At the r²SCAN+D3 level, S-Ge-Si-Ga glass (25 at.% Ge, 20 at.% Si and 15 at.% Ga, balance S) (remark: a learned potential made the glass) shows a formation energy of -0.274 eV/atom.
At the r²SCAN level, Si$_{32.9}$B$_{2.9}$O$_{52.7}$N$_{11.6}$ glass (remark: a learned potential made the glass) shows a static dielectric constant of 4.43.
At the r²SCAN with HSE06's shift level, niobium tantalum hafnium oxide glass (Nb$_{0.5}$Ta$_{0.45}$Hf$_{0.05}$O$_{2.475}$) (remark: a learned potential made the glass) shows a calculated Tauc gap of 4.32 eV and a refractive index at 633 nm of 2.089.
According to r²SCAN+rVV10, Te-Se-Ge glass (45 at.% Se and 5 at.% Ge, balance Te) (remark: a learned potential made the glass) has a density of 5.105 g/cm³, a Young's modulus of 16.4 GPa, a mean coordination of 2.22, a mean bond length of 2.603 Å and a formation energy of 0.0596 eV/atom.
According to r²SCAN, amorphous C81B19 at 2.933 g/cm³ (remark: a learned potential made the glass) has a static dielectric constant of 14.3.
According to r²SCAN+rVV10, Si$_{18.9}$Al$_{16.2}$B$_{2.6}$O$_{54.8}$N$_{7.5}$ glass (remark: a learned potential made the glass) has a density of 2.620 g/cm³, a Young's modulus of 107 GPa, a mean coordination of the cations of 4.10, a mean bond length of 1.709 Å and a formation energy of -2.74 eV/atom.
At the a learned potential level, amorphous Mg36Si35Al29 oxide shows a density of 2.680 g/cm³, a number density of 80.03 atoms/nm³ and a mean coordination of the cations of 4.351.
According to r²SCAN+rVV10, zinc silicon indium oxide glass (Zn$_{0.74}$Si$_{0.14}$In$_{0.12}$O$_{1.2}$) (remark: a learned potential made the glass) has a density of 5.234 g/cm³, a Young's modulus of 96.5 GPa, a mean coordination of the cations of 4.31, a mean bond length of 1.964 Å and a formation energy of -1.85 eV/atom.